Simulation summary

- Si substituting for Co at the Σ9 (221)[1-10] symmetric tilt grain boundary in fluorite CoSi2, substituting on the most open Co site, one antisite atom per 1.27 nm²: r2SCAN meta-GGA (remark: not checked against measurements) segregation energy relative to a substitutional site in bulk CoSi₂ (negative = favorable segregation) -0.22 eV